First-principles data

Q: What does r2SCAN give for Hf2CoP [P21/m]?
A: The shear modulus of elasticity is 95.0 GPa, the elastic modulus is 241 GPa, the Poisson's ratio ν is 0.27, the ρ is 11.6 g/cm3, the B is 173 GPa and the AU is 0.37.

Q: What does r2SCAN give for AsSO5 [P-1]?
A: The volume per atom is 12.2 Å³/atom.

Q: What does r²SCAN+U give for MnTi(PO4)2 [R3]?
A: The CBM effective mass is 44.00 m0.

Q: What does r2SCAN give for rhombohedral BaIrLa₂ [R-3m]?
A: The resistivity–mean free path product along the worst axis is 48.8 ×10⁻¹⁶ Ω m².